Simulation summary

wurtzite Al0.75Sc0.25N doped with 8.33% La on the cation sites ((0001) film, εxx = εyy = +1%, single SQS cell (Al32Sc12La4N48)) was studied in r2SCAN+rVV10 (remark: not checked against measurements), where its lattice constant a equals 3.325 Å and its lattice constant c equals 5.040 Å. InP (F-43m) with Be on 1.56% of the In sites (3.1×10²⁰ cm⁻³) (periodic array of neutral dopants, at the undoped r2SCAN+rVV10 lattice, no spin-orbit coupling) was studied in TASK on r2SCAN geometries (remark: the same calculation in HSE06 missed its lab check), where its rise of the absorption edge equals 0.207 eV, its optical effective mass of the holes equals 0.496 m_e and its unscreened plasma energy equals 0.923 eV. An O atom (bonded to 2 In and 1 Ga; 3.24 Å from the defect) at an O vacancy (charge 0; the missing O was bonded to 1 In, 1 Ga and 1 Zn; nearest metals In at 1.7 Å, Ga at 1.7 Å, Zn at 2.4 Å, Ga at 3.0 Å and Zn at 3.7 Å) in InGaZnO4 (amorphous, low density, 4.75 g/cm³) was studied in LAK on r2SCAN geometries (remark: such values missed their lab check; a learned potential made the glass), where its quadrupole coupling C_Q of ¹⁷O equals 4.83 MHz. Within LAK on r2SCAN geometries, a Zn atom (bonded to 4 O; 3.62 Å from the defect) at an O vacancy (charge +2; the missing O was bonded to 3 In and 1 Zn; nearest metals In at 2.4 Å, In at 2.5 Å, In at 2.6 Å, Zn at 2.8 Å and In at 3.5 Å) in amorphous phase of In-Ga-Zn-O with 3:1:2 cation stoichiometry (remark: such values missed their lab check; a learned potential made the glass; the sign means little, as η is near 1) is found to have a quadrupole coupling C_Q of ⁶⁷Zn of -15.8 MHz. An inhibitor layer of (dimethylamino)trimethylsilane (bound by SiMe3(NMe2) + F* → C2H6N* + SiC3H9F) on a-HfO2 (F coverage: 6.7 nm⁻²) (cell footprint 1.19 nm²) was studied in r2SCAN+rVV10 (remark: this method missed its lab check on layers' densities and losses; another form might fill its gaps; one patch of a glass that a learned potential made; the slab has a lower form; this layer may not form), where its reaction energy per added molecule (from 1.7 to 2.5 per nm²) equals -0.06 eV and its reaction energy per added molecule (from 2.5 to 3.3 per nm²) equals 0.46 eV. One Cl2 molecule in organosilicate glass (SiCOH) with CH3/Si = 2/3 (Si27C18O45H54 model) (at the bottleneck of one simulation cell, centered 1.57 Å from the nearest atom of the unperturbed glass, shortest guest–host contact Cl···H 2.40 Å) was studied in transition-state theory on r2SCAN+rVV10 (remark: not checked against measurements; the glass is a bond-switching model; may hold only below about 10^5 Pa; for the intact gas, which may also react with the glass; uncertain by an order of magnitude or more; a real film may be far more permeable), where its log10 of the permeability in mol/(m s Pa) (that cell's, dilute gas, 25 °C) equals -20.5. Within PBEsol on HSE06 geometries, a Ti vacancy in antiferrodistortive O3SrTi (charge -1, spin 1/2, about C1 symmetry, nucleus: Sr with 12 O at 2.50 to 2.94 Å, 2.5 Å from the atom with the most spin) (remark: this charge is never the stable one; the state is in doubt; some of the distortion may be the host's own) is found to have a net spin on the atom (in its Voronoi cell) of 0.001 electrons. e + La(OH)2 → OH + La(OH)+ + 2e (dissociative ionization, gas phase) was studied in CCSD(T)//ωB97X-D3(BJ) (remark: not checked against measurements), where its thermochemical threshold energy at 0 K equals 10.62 eV. Within PBEsol, AuLaSn [P63mc, no. 186] (relaxed using the r2SCAN functional) (remark: its Fermi surface is small, so slight doping could change this greatly) is found to have a ballistic conductance per area (across the (0001) plane) of 0.0298 ×10¹⁵ S/m², a ballistic conductance per area (across the (10-10) plane) of 0.0459 ×10¹⁵ S/m², a ballistic conductance per area (across the (11-20) plane) of 0.0453 ×10¹⁵ S/m² and a ballistic conductance per area (across the (10-11) plane) of 0.0432 ×10¹⁵ S/m². Within r2SCAN+rVV10//rev-vdW-DF2, the reaction Si2H6* → 2 SiH3* on Mo/Si-terminated tetragonal MoSi2(110) (remark: not checked against measurements; an adsorbate has partly split) is found to have a reaction energy (each species adsorbed separately) of 0.10 eV. the gas-phase dissociative electron attachment e⁻ + ZrCp2Cl2 → ZrCpCl2⁻ + Cp was studied in ωB97M-V//ωB97X-D3(BJ) (remark: not checked against measurements; a ground state's spin is unsure), where its thermochemical threshold energy at 0 K equals 2.83 eV. Within binary-encounter-Bethe (BEB) theory on Hartree-Fock orbitals with an ωB97M-V threshold, gaseous Sn(tBu)(NMe2)2 (name: (tert-butyl)bis(dimethylamido)tin) (remark: not checked against measurements) is found to have an electron-impact ionization rate coefficient (Maxwellian electrons, kT = 2 eV) of 1.3e-15 m³/s, an electron-impact ionization rate coefficient (Maxwellian electrons, kT = 3 eV) of 7.7e-15 m³/s, an electron-impact ionization rate coefficient (Maxwellian electrons, kT = 5 eV) of 4.3e-14 m³/s and an electron-impact ionization rate coefficient (Maxwellian electrons, kT = 10 eV) of 2.1e-13 m³/s. Within r2SCAN+rVV10, a Sn atom (in C4H12N2Sn; bonded to 2 N, and to 2 O of the surface) of the adsorbed product of the step O-H* + O-Sn(NMe2)3* → (O)2Sn(NMe2)2* + HNMe2 (earlier: Sn(NMe2)4 binds at O-H and loses NMe2 as HNMe2) on amorphous SiO2 with 4.1 OH per nm² (coverage 0.69 per nm²) (remark: one small patch, and a learned potential made the glass; the surface is metastable, as it has a lower form; the product may have lower forms) is found to have a shortest bond length Sn-N of 2.02 Å, a longest bond length Sn-N of 2.05 Å, a shortest bond length Sn-O (to the surface) of 1.96 Å, a longest bond length Sn-O (to the surface) of 2.01 Å and a height above the adsorbate-free surface's top heavy atom of 0.8 Å. the appearance of O⁺ from gaseous RuO2(OH) under electron impact (co-products: RuO(OH) + 2 e⁻) was studied in PBE0-D3(BJ)//ωB97X-D3(BJ) (remark: not checked against measurements; a ground state's spin is unsure), where its thermochemical threshold energy at 0 K equals 18.50 eV. Within r2SCAN+rVV10, the reaction Si-N + NH3 → Si-NH2 + H-N of one molecule with one Si-N bond in amorphous SiOCN with 11% H (modelled as Si40O40N18C10H14) (at one 1.77 Å bond picked as typical, with the attacked Si bonded to 1 O, 2 N and 1 C, and the leaving N to 3 Si at angles of 107° and 122° to the bond) (remark: not checked against measurements; the glass is a bond-switching model; other bonds change too) is found to have an energy of the molecule beside the bond before it reacts (relative to the free gas and the empty glass) of 1.53 eV. formation of the Cl⁺ fragment ion from gaseous AlClBr⁺ by neutral loss of AlBr was studied in ωB97M-V//ωB97X-D3(BJ) (remark: not checked against measurements), where its dissociation energy at 0 K equals 8.25 eV. Within HSE06, an added C atom (bonded to 1 C at 1.47 Å and 3 Si at 1.70 to 2.06 Å; 6.5 Å into the 4H-SiC from the interface) at interstitial C (charge -2; 6.5 Å into the 4H-SiC from the interface) in a stack of SiO2 on 4H-SiC(11-20) (remark: one small model of the interface) is found to have an intrinsic-atomic-orbital (IAO) charge of C (ground state) of -0.98 e. a t-Hf0.5Zr0.5O2 (101) slab in vacuum (P42/nmc, 6 cation layers) (indices in the a, b, c = 3.6, 3.6, 5.2 Å setting, Hf/Zr alternating plane by plane, after adsorption of 2 H2O per side per 45 Å² cell) was studied in LDA on r2SCAN+rVV10 geometries (remark: not checked against measurements; sensitive to the arrangement of H), where its magnitude of the difference between its faces' vacuum levels equals 0.15 eV. An Al atom (bonded to 2 C and Cl, and to Si of the surface) of intact adsorbed AlMe2Cl on clean Si(100)-p(2×2) surface with asymmetric dimers (coverage 0.85 × 10¹⁴ cm⁻²) was studied in HSE06 ΔSCF on r2SCAN+rVV10 geometries (remark: its lab check passed, but had no case like this; partly dissociated, with a bond stretched by over 18%; its calibration, in a metal, may not carry over; at best metastable, as a reacted form is lower), where its core-level Al 2p3/2 binding energy (from the vacuum level of the adsorbate-free surface, calibrated to one measured line) equals 77.93 eV. Within ωB97M-V//ωB97X-D3(BJ), gaseous NiO2 (name: nickel dioxide) (remark: a ground state's spin is unsure) is found to have a O 2p share of the orbital emptied by vertical ionization of 97 % and a root-mean-square radius of the orbital emptied by vertical ionization of 1.9 Å. the reaction Mo(N(CH3)2)3(NH2)* → Mo(N(CH3)2)3* + NH2* on Mo/N-terminated β-Mo2N(001) was studied in r2SCAN+rVV10//rev-vdW-DF2 (remark: the same calculation in rev-vdW-DF2 missed its lab check), where its activation barrier from the adsorbed reactant equals 0.55 eV. Within PBEsol ΔSCF on r2SCAN+rVV10 geometries, an S atom (in CH3S; bonded to C, and to 3 Mo of the surface) of reacted MeSH (split into CH3S (on Mo) and H (on Mo)) on uncovered (110) face of molybdenum (coverage 0.89 × 10¹⁴ cm⁻²) (remark: its lab check passed, but had no case like this; other products may be lower) is found to have a core-level S 2p3/2 binding energy (from the Fermi level, calibrated to one measured line) of 162.96 eV. Within B2GP-PLYP-D3(BJ)//ωB97X-D3(BJ), e + C6F12O → C2F5 + (CF3)2CFCO+ + 2e (dissociative ionization, gas phase) (parent molecule: perfluoro(2-methyl-3-pentanone)) (remark: this method's mean absolute error is over its lab check's limit) is found to have a thermochemical threshold energy at 0 K of 11.62 eV. crystalline InGaZnO4 (R3m) containing 7.7×10²⁰ cm⁻³ of substitutional Y on 6.25% of the Ga positions (ordered uncharged dopants in a crystal with separate gallium and zinc layers, r2SCAN-optimized lattice of the undoped material, spin-orbit effects ignored) was studied in LAK on r2SCAN geometries (remark: not checked against measurements), where its band velocity relative to the undoped band's (corrected for the array's band folding, conduction band, at the level that one electron per dopant would reach) equals 0.98, its spectral weight kept by the unfolded band (conduction band, at the level that one electron per dopant would reach) equals 97 %, its share of the band on Y (conduction band, at the level that one electron per dopant would reach) equals 0.7 % and its share of the band on the replaced atom before doping (conduction band, at the level that one electron per dopant would reach) equals 1.0 %.